First-principles data

Compound & Case & Functional & Remark & Result \\
\hline
electron-attachment-induced cleavage of vapor-phase CoF$_{2}$(OH) into neutral CoF(OH) and the atomic fluorine anion & - & PBE0-D3(BJ)//ωB97X-D3(BJ) & not checked against measurements & thermochemical threshold energy at 0 K 0.00 eV \\
amorphous HfO2 with 6.7 OH per nm² & pivalic acid adsorbed, 1.19 nm² cell & transition-state theory on HSE06-D3(BJ)//r2SCAN+rVV10 & not checked against measurements; one patch of a glass that a learned potential made & Arrhenius activation energy of molecular desorption (250 °C) 1.55 eV; log10 of the rate constant of molecular desorption in s⁻¹ (150 °C) -0.4; log10 of the rate constant of molecular desorption in s⁻¹ (250 °C) 3.2; log10 of the rate constant of molecular desorption in s⁻¹ (350 °C) 5.6; log10 of the rate constant of molecular desorption in s⁻¹ (450 °C) 7.3 \\
SiMe3F adsorbed on amorphous SiO2 with 4.1 OH per nm² & coverage 0.69 per nm², intact & ωB97M-V//r2SCAN+rVV10 & the same calculation in r2SCAN+rVV10 missed its lab check; one small patch, and a learned potential made the glass; the surface is metastable, as it has a lower form & adsorption energy (negative if bound) -0.90 eV \\
a-GaZnO (Ga:Zn = 1:5) & Ga atom (neighbours O at 1.85, 1.86 and 1.88 Å; nearest metal Zn at 2.89 Å; 1.75 Å from the defect) with the most spin in its sphere at an O vacancy holding one H (charge 0; as H on metal; the missing O was bonded to 1 Ga and 3 Zn; nearest metals Ga at 1.7 Å, Zn at 2.1 Å, Zn at 2.1 Å, Zn at 2.5 Å and Ga at 3.2 Å) & LAK on r2SCAN geometries & not checked against measurements; a learned potential made the glass; the isotropic part lacks core polarization; this form is never the stable one in HSE06 & isotropic ⁶⁹Ga hyperfine coupling 2250 MHz; principal ⁶⁹Ga hyperfine value (smallest in size) 2172 MHz; principal ⁶⁹Ga hyperfine value (middle in size) 2173 MHz; principal ⁶⁹Ga hyperfine value (largest in size) 2405 MHz \\
c-boron nitride & N self-interstitial, in its lowest form at each charge & r2SCAN meta-GGA & not checked against measurements & lowest principal value of the elastic dipole (positive if it expands the crystal) (charge 0) 11.2 eV; middle principal value of the elastic dipole (positive if it expands the crystal) (charge 0) 22.9 eV; highest principal value of the elastic dipole (positive if it expands the crystal) (charge 0) 44.9 eV \\
P-doped amorphous SiO2 (PSG) with eight Si atoms for every P atom (simulation cell Si$_{32}$P$_{4}$O$_{74}$) & one Kr atom, at one cell's lowest site, centred 3.26 Å from the nearest atom of the undisturbed glass, closest contact Kr to O 3.29 Å & r2SCAN+rVV10 & not checked against measurements; the glass is a bond-switching model & solution energy (from the free gas, negative if bound) -0.33 eV; zero-point correction to the solution energy 0.01 eV \\
low-density amorphous structure of InGaZnO$_{4}$ at 5.24 grams per cubic centimetre & O atom (bonded to 1 In, 1 Ga and 1 Zn; 3.04 Å from the defect) at an O vacancy (charge +2; the missing O was bonded to 1 In, 1 Ga and 1 Zn; nearest metals In at 2.2 Å, Zn at 2.2 Å, Ga at 2.8 Å, Zn at 3.1 Å and In at 3.5 Å) & r2SCAN meta-GGA & not checked against measurements; a learned potential made the glass; includes a lasting rearrangement of the glass; without the cell's charged background, about 0.2 eV higher per unit of positive charge; with the core hole its sign may differ & initial-state O 1s binding-energy shift (relative to its element's mean in the defect-free film) 0.13 eV; initial-state O 1s binding-energy shift (relative to the same atom without the defect) 0.30 eV \\
gaseous Ag(N2) & name: (dinitrogen)silver & B2GP-PLYP-D3(BJ)//ωB97X-D3(BJ) & not checked against measurements & vertical ionization energy 7.45 eV; adiabatic ionization energy 6.94 eV; vertical electron affinity 1.11 eV; adiabatic electron affinity 1.16 eV; anion vertical detachment energy 1.17 eV \\